Computed values

compound & symmetry & case & theory & remark & result \\
\hline
Sn4AsSbBr2 & P2/m, no. 10 & with the lattice vectors of Pb4AsSbBr2 & r2SCAN & doubtful: differences from other cells or methods may come from unequal k-meshes, smearings or other settings; without LO-TO splitting & highest phonon wavenumber at q = 0 (without LO–TO splitting) 133 1/cm \\
Sn5GeSi3C & Cm, no. 8 & (001) biaxial strain, ε = -1.5% & HSE06 & - & computed band-gap energy 0.0 eV \\
MoNbN & P4/nmm, no. 129 & (001) biaxial strain, ε = -1% & LDA & - & atomic volume 12 Å3/atom \\
GaRuSc2 & P4/mmm, no. 123 & P = 1.5 GPa & AM05 & - & atomic volume 17 Å3/atom \\
gamma-TiCu & P4/nmm & - & PBEsol+DMFT & - & long-time d-shell moment in the paramagnet (maximum over sites) 0.115 μ_B; highest instantaneous on-site magnetic moment of the d electrons 1.667 μ_B; m*/m_band 1.133 \\
In5NAs3Sb & R3m & at 1 GPa & PBEsol & - & lowest zone-center optical phonon frequency (negative if imaginary) 25.13 1/cm \\
MgCaTe2 & R-3m, no. 166 & - & WC & - & orientationally averaged effective hole mass (harmonic average) 0.325 m₀ \\
Al4GaInPd4 & C2/m, no. 12 & - & HSE06 & - & computed band-gap energy 0.0 eV \\